Compound; System; Method; Remark; Bader charge of W (ground state) [e]; Bader charge of W (with the core hole, counting its charge) [e]
uncovered (110) face of tungsten; "surface W atom (bonded to 10 W, and to Cl and Mo of the adsorbate; 0.1 Å above the adsorbate-free surface's top heavy atom; one of 2 alike) beside reacted MoOCl4 (split into Cl2Mo (on W), O (on W) and 2 × Cl (on W)), coverage 0.88 per nm²"; r2SCAN on r2SCAN+rVV10 geometries; other products may be lower; 0.24; -0.34